Calculated properties

the gas-phase ligand-exchange reaction of MoO2Br2 with SiH3N(CH3)2 to form MoO2(N(CH3)2)Br and SiH3Br was studied in r²SCAN-D4//ωB97X-D3(BJ) (remark: not checked against measurements), where its enthalpy of reaction at 298 K equals -26.4 kJ/mol.

Within ωB97M(2)//PBE0-D3(BJ), the gas-phase reaction IrHCl2 → IrCl + HCl (remark: not checked against measurements; spin-orbit coupling is treated only roughly) is found to have a reaction enthalpy at 298 K of 243.3 kJ/mol.

the gas-phase reaction Ga(Me-amd) + H2O → Ga(OH) + HMe-amd (Me-amd: N,N'-dimethylacetamidinato) was studied in ωB97M-V//PBE0-D3(BJ) (remark: not checked against measurements), where its reaction enthalpy at 298 K equals -11.7 kJ/mol, its ΔrG (298 K, 1 bar) equals -14 kJ/mol, its ΔrG (500 K, 1 bar) equals -17 kJ/mol and its ΔrG (700 K, 1 bar) equals -20 kJ/mol.

the gas-phase reaction CH3CN → CH2CN + H was studied in r²SCAN-D4//PBE0-D3(BJ), where its reaction enthalpy at 298 K equals 374.3 kJ/mol.